Calculated properties

Crystal; Symmetry; Case; Method; Result
tetragonal Zn7IrSr2; P-4m2; Vac(Zn)^{×} (site 3 of 5), periodic cell with 30 atoms; DFT-r2SCAN; density of states within about 0.4 eV of the Fermi energy 0.469 states/eV per atom
orthorhombic AlIn6Mg5; Immm; Al(Mg)^{×} (site 3 of 3), periodic cell with 36 atoms; v2-sregTM; density of states within about 0.4 eV of the Fermi energy 0.410 states/eV per atom
trigonal ordered InP0.5Sb0.5; P3m1; Si(P), 1-in-9 replacement; DFT-r2SCAN; density of states within about 0.4 eV of the Fermi energy 0.135 states/eV per atom
alpha-SnO; P4/nmm; B(Sn), 1-in-16 replacement; r²SCAN+D3(BJ); density of states within about 0.4 eV of the Fermi energy 0.100 states/eV per atom
Ba2Pt5Au5; Pmmm; Hg substituting for Au (next to 2 Au and 4 Pt), 20% Hg; DFT-r2SCAN; density of states within about 0.4 eV of the Fermi energy 0.380 states/eV per atom
LaHf2Pd9; P4/mmm; Au substituting for Pd (site 1 of 4), 1 in 18; DFT-r2SCAN; density of states within about 0.4 eV of the Fermi energy 0.113 states/eV per atom
tetragonal MoNbO5; P4/nmm; -; DFT (LDA); density of states within about 0.4 eV of the Fermi energy 0.310 states/eV per atom
alpha-Ta2C; P-3m1; Ge substituting for Ta, 1 in 18; DFT-PBEsol; density of states within about 0.4 eV of the Fermi energy 0.276 states/eV per atom
cubic InMn4Zr; F-43m; W(Zr), 1-in-4 replacement; DFT-PBEsol; "density of states within about 0.4 eV of the Fermi energy 1.230 states/eV per atom; spin polarization near E_F 30.92 %; total spin magnetic moment of the cell 10.4 Bohr magnetons; highest spin magnetic moment among all atomic sites 0.870 Bohr magnetons"
rhombohedral AlCu2Pt2; R-3m; Vac(Cu)^{×}, periodic cell with 35 atoms; DFT (LDA); density of states within about 0.4 eV of the Fermi energy 0.617 states/eV per atom
orthorhombic Al2CoPt6; Fmmm; -; DFT-PBEsol; "density of states within about 0.4 eV of the Fermi energy 0.729 states/eV per atom; spin polarization near E_F -34.15 %; highest spin magnetic moment among all atomic sites 1.403 Bohr magnetons"
trigonal SnPtCa; P31m; -; DFT-PBEsol; density of states within about 0.4 eV of the Fermi energy 0.478 states/eV per atom